Simulation summary

MnNi2O6Rh (R3) | DFT (r2SCAN) | density 6.42 g/cm³ | energy above competing phases 31 meV/atom | cohesive energy 4.86 eV/atom | states at Fermi level 0.26 per eV per atom
Bi3Te10Tl5Tm2 (C2/m) | r2SCAN+rVV10 | formation energy -0.69 eV/atom